Calculated properties

## bare Mo(110) surface, F atom (in C4F4; bonded to C; one of 2 alike) of reacted hexafluorobutadiene (split into C4F4 (on Mo) and 2 × F (on Mo)), θ = 0.89 nm⁻²
RPBE ΔSCF on r2SCAN+rVV10 geometries results
remark: not checked against measurements; other products may be lower
core-level F 1s binding-energy shift (relative to F bonded to C in gaseous C4F6, 1.31 Å from its heavy neighbour, after adding the adsorbate-free surface's work function): -4.08 eV

## gaseous BBr2
ωB97X-D3(BJ) results
dipole moment: 0.39 D

## a-In–Ga–Zn–O with cation ratio In:Ga:Zn = 5:1:6, O atom (neighbours Zn at 2.02 Å (which has 4 O), In at 2.08 Å (5 O), In at 2.33 Å (4 O), In at 2.36 Å (6 O); 4.62 Å from the defect) at an O vacancy holding one H (charge 0; as H on metal; the missing O was bonded to 3 In and 1 Zn; nearest metals Zn at 1.9 Å, In at 2.5 Å, Zn at 2.6 Å, In at 2.6 Å and In at 2.8 Å)
HSE06 on r2SCAN geometries results
remark: a learned potential made the glass; the structure isn't a minimum in HSE06; it may ionize in a larger cell; this form is never the stable one in HSE06
net s spin on the atom (in its PAW sphere): 0.010 electrons
net p spin on the atom (in its PAW sphere): 0.034 electrons

## amorphous InGaZnO4 of low density (4.75 g/cm³), O atom (bonded to 1 In and 2 Ga at 1.84 to 2.32 Å), defect-free, quenched sample 4
HSE06 on r2SCAN geometries results
remark: such values missed their lab check; a learned potential made the glass
quadrupole coupling C_Q of ¹⁷O: 4.35 MHz

## gas-phase dissociative electron attachment e⁻ + P(tBu) → P + tBu⁻
CCSD(T)//ωB97X-D3(BJ) results
remark: not checked against measurements
thermochemical threshold energy at 0 K: 2.39 eV

## bare Si-Co-Si-terminated CoSi2(111) surface, H2 adsorbed, 1.10 nm² supercell, gas pressure 10 Pa
transition-state theory on optB88-vdW//r2SCAN+rVV10 results
remark: not checked against measurements
log10 of the equilibrium fractional coverage by the intact molecule, ignoring reactions (250 °C): -5.8

## gas-phase ligand exchange Cu(iPr-amd) + BH3 → CuH + BH2N(C(CH3)(NCH(CH3)2))(CH(CH3)2), iPr-amd: N,N'-diisopropylacetamidinate
PBE0-D3(BJ)//ωB97X-D3(BJ) results
remark: not checked against measurements
reaction enthalpy at 298 K: -110.0 kJ/mol

## amorphous Al2O3 with 7.2 OH per nm², reaction Mo(CO)6 → Mo(CO)5* + CO at a full inhibitor layer of butanoic acid (bound by nPrCOOH + OH* → C4H7O2* + H2O; 4.5 per nm²), less one molecule per cell,, 1.11 nm² cell
optB88-vdW//r2SCAN+rVV10 results
remark: not checked against measurements; an unconfirmed saddle; one patch of a glass that a learned potential made; the reference layer relaxed to a lower form; the slab has a lower form
transition-state energy (relative to the separated reactants): 1.00 eV
activation barrier (from the adsorbed state): 2.10 eV

## wurtzite ZnO with Be on 25% of the cation sites, (0001) film at +1% biaxial strain, one quasi-random Zn36Be12O48 cell
r²SCAN results
remark: the same calculation in r2SCAN+rVV10 missed its lab check
optical permittivity perpendicular to c: 3.86
optical permittivity along c: 3.92

## clean Ge(001)-2×1, reaction Sn (adatom) + Ge (top layer) → Sn (top layer) + Ge (adatom) (incorporation of an adatom), 2.56 nm² cell
r2SCAN+rVV10 results
remark: not checked against measurements
incorporation energy (negative if favourable): 0.12 eV

## splitting of adsorbed CH into adsorbed carbon and adsorbed H on Si-terminated NbSi2(10-12)
optB88-vdW//rev-vdW-DF2 results
remark: the same calculation in rev-vdW-DF2 missed its lab check
activation barrier from the adsorbed reactant: 1.57 eV

## MoSi2, (4 3 -3) surface, C11b structure, unreconstructed, vicinal to (110)
RPBE on rescaled PBEsol geometries results
remark: not checked against measurements
surface energy: 2.15 J/m²

## aluminum on Si sites in the tetragonal WSi2(110) / Ti-terminated TiN(111) coincidence interface, 0.71 nm² of interface per solute atom, surface cell ratio 4:9, relative rotation 0.2°, residual TiN strain 1.2% / 0.4%
r²SCAN results
remark: this method missed its lab check; an idealized interface, with no sites tried inside the TiN; the conductor would break within itself first
Rice-Wang change in the work of separation per solute atom (negative if embrittling) (solute on the TiN fracture surface): 1.29 eV
change in the work of separation per area (solute on the TiN fracture surface): 0.29 J/m²

## zinc blende AlP (F-43m), Ti_Al center, net charge +1 per defect, number density 1 x 10^20/cm^3, scattering by free charge carriers excluded
PBEsol (partly with r2SCAN force constants) + T-matrix and Boltzmann transport results
remark: the same calculation in r2SCAN missed its lab check on dopants that give free carriers; the defect's scattering is probably a little low
lattice thermal conductivity at 200 K: 69.8 W/(m K)
lattice thermal conductivity at 400 K: 36.8 W/(m K)
lattice thermal conductivity at 600 K: 25.3 W/(m K)

## AlN(10-10), with one NH2 on each top Al and one H on each top N, surface N atom (bonded to 2 H and Al, and to Hf of the adsorbate; donating an H bond to N; 0.1 Å above the adsorbate-free surface's top heavy atom) beside the adsorbed product of the step N-H* + Hf(NEtMe)4 → N-Hf(NEtMe)3* + HNEtMe, coverage 1.08 per nm²
PBEsol ΔSCF on r2SCAN+rVV10 geometries results
remark: its lab check passed, but had no case like this; the product may have lower forms
core-level N 1s binding energy (from the vacuum level of the adsorbate-free surface, calibrated to one measured line): 402.17 eV
core-level N 1s binding-energy shift (relative to the substrate's own line): 1.23 eV

## aqueous conversion of [Cu(C4H5NO4)(H2O)]⁻ (T-shaped, singlet, ligand bound by 1 amine N and 1 carboxyl O) to [Cu(C4H5NO4)(H2O)2]⁻ (seesaw, singlet, ligand bound by 1 amine N and 1 carboxyl O), balanced by liquid water; ligand, in any protonation state: L-aspartate
ωB97M-V/SMD//B3LYP-D4 with no outer waters results
remark: not checked against measurements
standard Gibbs energy change at 25 °C: 4.7 kJ/mol